GeSe2 glass, reaction Se-Se + CH3OH → Se-OCH3 + H-Se of one molecule with one Se-Se bond, d(Se–Se) = 2.35 Å for a single typical bond, attacked Se: 1 Se, 1 Ge, leaving Se: 1 Se, 1 Ge, 100° to the bond
functional: r2SCAN+rVV10
remark: barely checked against measurements; a learned potential made the glass; probably about 0.2 eV too low, to judge by coupled cluster on molecules; the highest of 2 saddles
transition-state energy (relative to the free gas and the empty glass): 2.04 eV
activation barrier (from the molecule's lowest state beside the bond): 2.50 eV

amorphous WO3, reaction W-O + H2O → W-OH + H-O of one molecule with one W-O bond, at one 1.69 Å bond picked as typical, with the attacked W bonded to 5 O, and the leaving O to 1 W
functional: PBE0-D3(BJ) on r2SCAN+rVV10 geometries
remark: barely checked against measurements; a learned potential made the glass; its cells are open ones, with large voids; probably about 0.2 eV too low, to judge by coupled cluster on molecules; the search is unsure in glasses with a metal; the attacked bond doesn't fully break
transition-state energy (relative to the free gas and the empty glass): 0.62 eV
activation barrier (from the molecule's lowest state beside the bond): 1.17 eV

Hf2Si2O5N2 glass, reaction Si-O + H2 → Si-H + H-O of one molecule with one Si-O bond, average of 3 typical bonds
functional: PBE0-D3(BJ) on r2SCAN+rVV10 geometries
remark: barely checked against measurements; a learned potential made the glass; probably about 0.2 eV too low, to judge by coupled cluster on molecules; the search is unsure in glasses with a metal; at some sites the attacked bond doesn't fully break; the search may have missed a lower form; at some sites a higher saddle may lie on the way
transition-state energy (relative to the free gas and the empty glass): 2.42 eV
activation barrier (from the molecule's lowest state beside the bond): 2.33 eV

SnO2 glass, reaction Sn-O + NH3 → Sn-NH2 + H-O of one molecule with one Sn-O bond, average of 3 typical bonds
functional: r2SCAN+rVV10
remark: barely checked against measurements; a learned potential made the glass; probably about 0.2 eV too low, to judge by coupled cluster on molecules; the search is unsure in glasses with a metal; at some sites the attacked bond doesn't fully break; at some sites it includes a lasting rearrangement of the glass
transition-state energy (relative to the free gas and the empty glass): 2.75 eV

HfSiO4 glass, reaction Hf-O + CH3OH → Hf-OCH3 + H-O of one molecule with one Hf-O bond, bond selected as typical, Hf–O distance 2.02 Å, first shell of 6 O for the attacked Hf and 3 Hf for the leaving O, Hf–O–Hf angles involving the bond 113°, 147°
functional: r2SCAN on r2SCAN+rVV10 geometries
remark: barely checked against measurements; a learned potential made the glass; other bonds change too; probably about 0.2 eV too low, to judge by coupled cluster on molecules; the search is unsure in glasses with a metal; the attacked bond doesn't fully break
transition-state energy (relative to the free gas and the empty glass): 1.36 eV

hydrogenated a-SiCN containing 21 atom % H (Si46N32C26H28 supercell), reaction Si-C + HCl → Si-Cl + H-C of one molecule with one Si-C bond, at one 1.96 Å bond picked for a low transition state and as typical, with the attacked Si bonded to 2 N and 2 C, and the leaving C to 1 H and 3 Si at angles of 106°, 114° and 120° to the bond
functional: rev-vdW-DF2 on r2SCAN+rVV10 geometries
remark: barely checked against measurements; the glass is a bond-switching model; this glass's gap and easiest reactions may be those of defects; probably about 0.2 eV too low, to judge by coupled cluster on molecules
transition-state energy (relative to the free gas and the empty glass): 0.47 eV
activation barrier (from the molecule's lowest state beside the bond): 1.04 eV

GeS2 glass, reaction Ge-S + H2S → Ge-SH + H-S of one molecule with one Ge-S bond, scissile bond of 2.42 Å chosen to give a low-energy product, attacked Ge center 2-fold coordinated by S, departing S 2-fold by Ge with a bond angle of 89°
functional: rev-vdW-DF2 on r2SCAN+rVV10 geometries
remark: barely checked against measurements; a learned potential made the glass; probably about 0.2 eV too low, to judge by coupled cluster on molecules; leaves out any barrier to the bond's final parting
transition-state energy (relative to the free gas and the empty glass): 0.80 eV
activation barrier (from the molecule's lowest state beside the bond): 0.40 eV

hydrogenated amorphous silicon carbide (SiC:H) with 42% H (modelled as Si40C44H60), reaction Si-H + CH3OH → Si-OCH3 + H2 of one molecule with one Si-H bond, mean over 3 typical bonds
functional: r2SCAN on r2SCAN+rVV10 geometries
remark: barely checked against measurements; the glass is a bond-switching model; probably about 0.2 eV too low, to judge by coupled cluster on molecules
transition-state energy (relative to the free gas and the empty glass): 2.92 eV
activation barrier (from the molecule's lowest state beside the bond): 2.30 eV

InGaZnO4 glass, reaction Zn-O + NH3 → Zn-NH2 + H-O of one molecule with one Zn-O bond, one 1.97-Å bond chosen as typical, the Zn under attack bonded to 5 O, the departing O to 1 Ga, 1 Zn and 1 In at 99° and 126° to that bond
functional: r2SCAN on r2SCAN+rVV10 geometries
remark: barely checked against measurements; a learned potential made the glass; other bonds change too; probably about 0.2 eV too low, to judge by coupled cluster on molecules; the search is unsure in glasses with a metal; the attacked bond doesn't fully break
transition-state energy (relative to the free gas and the empty glass): 2.34 eV

α-cristobalite SiO2(101) with 4.9 single silanols per nm², etch step (*O)3SiCl + HCl(g) + H2O(g) → (*O)2SiCl2 + *OH + H2O(g) (HCl breaking the Si-O back bond, with H2O as the proton's relay), 1.63 nm² cell
functional: RPBE//r2SCAN+rVV10
remark: r2SCAN+rVV10 missed its lab check on barriers; a higher saddle may lie on the way; a lower path may exist
transition-state energy (relative to the separated reactants): 1.96 eV
reverse barrier (from the adsorbed products): 0.55 eV